Calculated properties

Calculations on Ag2MgSiS4 (space group Pmn21) (on the lattice of Ag2CdSiS4) with r2SCAN meta-GGA yield a calculated band gap of 2.07 eV. Calculations on CeCu2BiO2Se2 (space group P4mm) with r2SCAN meta-GGA yield a volume per atom of 17.5 Å³ per atom.